First-principles data

Within HSE06-D3(BJ)//r2SCAN+rVV10, the reaction Si2H6(g) → Si2H5* + H* (dissociative adsorption) at two neighbouring atoms of a step's edge (bare Si and bare Si) on otherwise H-covered Si(001)-2×1 with unrebonded SB steps (4.73 nm² cell) (remark: not checked against measurements) is found to have an adsorption energy prior to reaction, negative for binding of -0.61 eV and a product energy referenced to the separated reactants of -2.70 eV.

The reaction O-SiMe3* + SiH2(NEt2)2 → O-SiH2(NEt2)* + SiMe3(NEt2) (inhibitor's displacement; following O-H* + SiMe3(NMe2) → O-SiMe3* + HNMe2; the grafted Si is bonded to one O of the surface) on α-cristobalite SiO2(101) with 4.9 single silanols per nm² (1.63 nm² cell) was studied in r2SCAN+rVV10 (remark: not checked against measurements), where its adsorption energy prior to reaction, negative for binding equals -1.02 eV, its energy of reaction between isolated reactants and isolated products equals -0.06 eV, its reaction energy ΔE, separated reactants → adsorbed products (before desorption) equals -0.61 eV and its ΔE_des of the gaseous product equals 0.55 eV.